Formula & Space group & Functional & Atomic volume [Å³ per atom] \\
\hline
Zr₃RhN & No. 63 & r2SCAN & 16.9 \\
Rb₂LiPSe₄ & No. 70 & r2SCAN+rVV10 & 30.5 \\
HgCo(CO₃)₂ & No. 148 & r2SCAN+U & 10.8 \\
Cd₂FeSbO₆ & No. 146 & r2SCAN+U & 12.4 \\
Rh₅Pt₄Ga₄ & No. 87 & r2SCAN & 14.3 \\
Fe₅W(PO₄)₆ & No. 1 & r2SCAN+U & 12.3 \\
RbY2AgS4 & Cmcm & r2SCAN+rVV10 & 24.3 \\
KBeP & No. 62 & r2SCAN & 22.6 \\
Tl₂AgCo₃F₁₂ & No. 166 & r2SCAN+U & 14.8 \\
Mg5ZnGa4 & P4/mmm & r2SCAN & 18.4 \\
KCdSb & No. 62 & r2SCAN+rVV10 & 29.7 \\
Sr2NiAuIn4 & Amm2 & r2SCAN & 24.8 \\